DFT results

amorphous In-Zn oxide (In:Zn = 1:3), O atom (neighbours Zn at 1.95 Å (which has 5 O), Zn at 1.96 Å (4 O), Zn at 1.97 Å (5 O), Zn at 1.97 Å (4 O)), defect-free, quenched sample 2, 1 eV broadening, energy scale calibrated to ZnO's measured peak by LAK with a full core hole on r²SCAN geometries (remark: not checked against measurements; a learned potential made the glass) -> X-ray absorption cross-section σ at O K-edge peak 1 of 3 0.94 Mb, O K-edge XAS peak cross-section (peak 2 of 3) 0.95 Mb, O K-edge absorption cross section at the 3rd of 3 peaks 0.44 Mb
amorphous InGaZnO4 cooled from the melt at 270 K/ps, O atom (neighbours Ga at 1.77 Å (which has 4 O), Ga at 1.86 Å (4 O), In at 2.10 Å (5 O); 3.3 Å from the defect) at an O vacancy (charge +2; the missing O was bonded to 1 In and 2 Ga; nearest metals Ga at 2.1 Å, In at 2.2 Å, Ga at 2.4 Å, Zn at 3.0 Å and Ga at 3.0 Å), 1 eV broadening, energy scale calibrated to ZnO's measured peak by r²SCAN with half a core hole (remark: not checked against measurements; a learned potential made the glass; includes a lasting rearrangement of the glass) -> X-ray absorption cross-section σ at O K-edge peak 1 of 3 1.10 Mb, O K-edge XAS peak cross-section (peak 2 of 3) 1.08 Mb, O K-edge absorption cross section at the 3rd of 3 peaks 0.45 Mb
amorphous In-Ga-Zn-O (In:Ga:Zn = 4:2:3), O atom (neighbours Ga at 1.81 Å (which has 4 O), Ga at 1.85 Å (4 O), Zn at 2.13 Å (4 O), In at 2.35 Å (6 O); 3.1 Å from the defect) at an O vacancy (charge +2; the missing O was bonded to 1 In, 1 Ga and 2 Zn; nearest metals Zn at 2.3 Å, Zn at 2.3 Å, Ga at 2.9 Å, Ga at 3.2 Å and In at 3.7 Å), 1 eV broadening, energy scale calibrated to ZnO's measured peak by LAK with a full core hole on r²SCAN geometries (remark: not checked against measurements; a learned potential made the glass; includes a lasting rearrangement of the glass) -> X-ray absorption cross-section σ at O K-edge peak 1 of 2 1.26 Mb, O K-edge XAS peak cross-section (peak 2 of 2) 0.54 Mb
amorphous In-Ga-Zn-O (In:Ga:Zn = 10:1:1), O atom (neighbours In at 2.09 Å (which has 5 O), In at 2.13 Å (4 O), Zn at 2.17 Å (4 O), In at 2.39 Å (5 O); 1.39 Å from the defect) at an O vacancy (charge +2; the missing O was bonded to 4 In; nearest metals In at 2.1 Å, In at 2.4 Å, In at 2.6 Å, In at 2.6 Å and Zn at 3.4 Å), 1 eV broadening, energy scale calibrated to ZnO's measured peak by r²SCAN with a full core hole (remark: not checked against measurements; a learned potential made the glass) -> X-ray absorption cross-section σ at O K-edge peak 1 of 3 1.28 Mb, O K-edge XAS peak cross-section (peak 2 of 3) 0.66 Mb, O K-edge absorption cross section at the 3rd of 3 peaks 0.35 Mb
amorphous In-Ga-Zn-O (In:Ga:Zn = 5:1:3), O atom (neighbours Zn at 1.94 Å (which has 4 O), Zn at 1.98 Å (4 O), Zn at 2.01 Å (4 O), In at 2.28 Å (6 O)), defect-free, quenched sample 2, rearranged to a lower form, 1 eV broadening, energy scale calibrated to ZnO's measured peak by LAK with a full core hole on r²SCAN geometries (remark: not checked against measurements; a learned potential made the glass) -> X-ray absorption cross-section σ at O K-edge peak 1 of 3 0.93 Mb, O K-edge XAS peak cross-section (peak 2 of 3) 0.90 Mb, O K-edge absorption cross section at the 3rd of 3 peaks 0.54 Mb
amorphous In-Ga-Zn-O (In:Ga:Zn = 1:1:2), O atom (of a hydroxyl; neighbours Ga at 1.87 Å (which has 4 O), Zn at 1.93 Å (4 O); H at 1.012 Å; 1.01 Å from the defect) at interstitial H (charge +1; as a hydroxyl; nearest metals Zn at 2.3 Å, Ga at 2.4 Å, Ga at 2.7 Å, Zn at 2.9 Å and Zn at 3.1 Å), 1 eV broadening, energy scale calibrated to ZnO's measured peak by r²SCAN with a full core hole (remark: not checked against measurements; a learned potential made the glass; includes a lasting rearrangement of the glass) -> X-ray absorption cross-section σ at O K-edge peak 1 of 3 0.93 Mb, O K-edge XAS peak cross-section (peak 2 of 3) 1.29 Mb, O K-edge absorption cross section at the 3rd of 3 peaks 0.41 Mb
amorphous In-Ga-Zn-O (In:Ga:Zn = 5:1:6), O atom (neighbours Ga at 1.87 Å (which has 4 O), Zn at 2.06 Å (4 O), In at 2.16 Å (6 O), In at 2.26 Å (5 O)), defect-free, quenched sample 2, 1 eV broadening, energy scale calibrated to ZnO's measured peak by r²SCAN with a full core hole (remark: not checked against measurements; a learned potential made the glass) -> X-ray absorption cross-section σ at O K-edge peak 1 of 3 0.89 Mb, O K-edge XAS peak cross-section (peak 2 of 3) 0.80 Mb, O K-edge absorption cross section at the 3rd of 3 peaks 0.92 Mb
amorphous In-Ga-Zn-O (In:Ga:Zn = 1:3:2), mean spectrum of 8 random O atoms, defect-free, quenched sample 3, 1 eV broadening, energy scale calibrated to ZnO's measured peak by r²SCAN with a full core hole (remark: not checked against measurements; a learned potential made the glass) -> X-ray absorption cross-section σ at O K-edge peak 1 of 3 0.95 Mb, O K-edge XAS peak cross-section (peak 2 of 3) 0.74 Mb, O K-edge absorption cross section at the 3rd of 3 peaks 0.66 Mb
amorphous In-Ga-Zn-O (In:Ga:Zn = 2:1:2), O atom (neighbours Zn at 1.92 Å (which has 4 O), Zn at 2.01 Å (5 O), In at 2.06 Å (4 O), Zn at 2.07 Å (5 O)), defect-free, quenched sample 1, 1 eV broadening, energy scale calibrated to ZnO's measured peak by r²SCAN with half a core hole (remark: not checked against measurements; a learned potential made the glass) -> X-ray absorption cross-section σ at O K-edge peak 1 of 3 1.40 Mb, O K-edge XAS peak cross-section (peak 2 of 3) 0.47 Mb, O K-edge absorption cross section at the 3rd of 3 peaks 0.46 Mb
amorphous In-Ga-Zn-O (In:Ga:Zn = 3:1:1), O atom (neighbours In at 2.13 Å (which has 6 O), Ga at 2.13 Å (5 O), In at 2.16 Å (6 O), In at 2.17 Å (6 O)), defect-free, quenched sample 1, 1 eV broadening, energy scale calibrated to ZnO's measured peak by LAK with a full core hole on r²SCAN geometries (remark: not checked against measurements; a learned potential made the glass) -> X-ray absorption cross-section σ at O K-edge peak 1 of 3 0.94 Mb, O K-edge XAS peak cross-section (peak 2 of 3) 0.79 Mb, O K-edge absorption cross section at the 3rd of 3 peaks 0.64 Mb
amorphous In-Ga-Zn-O (In:Ga:Zn = 1:3:6), O atom (neighbours Zn at 1.86 Å (which has 3 O), Ga at 1.89 Å (4 O), Zn at 1.95 Å (3 O), Zn at 2.17 Å (3 O); 2.7 Å from the defect) at an O vacancy (charge 0; the missing O was bonded to 1 Ga and 2 Zn; nearest metals Zn at 1.6 Å, Ga at 1.6 Å, Zn at 2.2 Å, Zn at 2.6 Å and Ga at 3.3 Å), 1 eV broadening, energy scale calibrated to ZnO's measured peak by LAK with a full core hole on r²SCAN geometries (remark: not checked against measurements; a learned potential made the glass) -> X-ray absorption cross-section σ at O K-edge peak 1 of 2 1.11 Mb, O K-edge XAS peak cross-section (peak 2 of 2) 0.47 Mb
amorphous In-Ga-Zn-O (In:Ga:Zn = 1:1:4), O atom (neighbours Zn at 1.87 Å (which has 4 O), Zn at 1.94 Å (5 O), Zn at 2.03 Å (6 O), Ga at 2.04 Å (5 O)), defect-free, quenched sample 3, 1 eV broadening, energy scale calibrated to ZnO's measured peak by r²SCAN with a full core hole (remark: not checked against measurements; a learned potential made the glass) -> X-ray absorption cross-section σ at O K-edge peak 1 of 4 1.03 Mb, O K-edge XAS peak cross-section (peak 2 of 4) 1.00 Mb, O K-edge absorption cross section at the 3rd of 4 peaks 0.64 Mb, O K-edge absorption cross section at the 4th of 4 peaks 0.47 Mb